Ba4MnTaO8 (Cmmm), (111) surface, ending in O over 2 Ba, from the bulk band edges / r²SCAN+U / ionization energy: 2.7 eV
cubic Ca6RuO8 (Fm-3m), (2 1 0) face, outermost layer O, subsurface Ca4O2, from the bulk band edges / r2SCAN / ionization energy: 2.2 eV
tetragonal BeAl2SiN4 (I-42m), (1 1 0) face, outermost layer BeSiN2, subsurface Al2N2, from the bulk band edges / r2SCAN / ionization energy: 7.3 eV
monoclinic CaCrF5 (C2/c), (1 1 -2) face, outermost layer F, subsurface F, F and Ca2Cr2F4, from the bulk band edges / HSE06 / ionization energy: 8.6 eV
orthorhombic AgCu2PS4 (Pmn21), (1 2 0) face, outermost layer CuS, subsurface Ag, S and 2 S, from the bulk band edges / HSE06 / ionization energy: 5.8 eV
scheelite YNbO4, (1 0 1) face, outermost layer YO, subsurface O, O, Nb, O, O, Nb, O, O, YO and O, from the bulk band edges / HSE06 / ionization energy: 6.5 eV
orthorhombic Rb2S5 (P212121), (0 1 1) face, outermost layer half a layer of S, subsurface Rb2S2, from the bulk band edges / r²SCAN+rVV10 / ionization energy: 4.5 eV
triclinic LiMo3O4(PO4)3 (P-1), (0 0 1) face, outermost layer O, subsurface O, from the bulk band edges / HSE06 / ionization energy: 8.7 eV
monoclinic IrSbP (P21/c), (1 0 0) face, outermost layer Sb, subsurface Ir, from the bulk band edges / r2SCAN / ionization energy: 5.0 eV
BaSiO3 (C2/c), (11-1) surface, ending in O (out of SiO) over O, Si (out of SiO) and O, from the bulk band edges / HSE06 / ionization energy: 7.4 eV
tetragonal Hg2GeSiP4 (I-4), (0 0 1) face, outermost layer half a layer of P, subsurface HgSi, from the bulk band edges / HSE06 / ionization energy: 5.7 eV
rhombohedral SrMnF6 (R-3m), (10-10) face, outermost layer F, subsurface 2 F and SrMn, from the bulk band edges / HSE06 / ionization energy: 11.0 eV
orthorhombic RbBF4 (Pnma), (1 0 0) face, outermost layer Rb, subsurface F, from the bulk band edges / r2SCAN / ionization energy: 8.4 eV
hexagonal Fe2(SeO3)3 (P63/m), (10-10) face, outermost layer O, subsurface Se and 2 O, from the bulk band edges / r²SCAN+U / ionization energy: 7.7 eV
monoclinic C14H9CuNO5 (P21), (1 0 -1) face, outermost layer CuO2H2, subsurface C2H, from the bulk band edges / HSE06 / ionization energy: 7.0 eV
RuSbAs (Pmn21), (011) surface, ending in As over As and Ru, from the bulk band edges / HSE06 / ionization energy: 5.3 eV